First-principles data

| compound | symmetry | case | functional | S at carrier concentration 1e+18 cm⁻³ and T = 600 K [uV/K] | S at carrier concentration 1e+19 cm⁻³ and T = 600 K [uV/K] | S at carrier concentration 1e+20 cm⁻³ and T = 600 K [uV/K] | S at carrier concentration 1e+21 cm⁻³ and T = 600 K [uV/K] |
|---|---|---|---|---|---|---|---|
| Sr3Ga3Ge2NbO14 | P321, trigonal | n-type conduction | r2SCAN + SOC | -629 | -432 | -245 | -93 |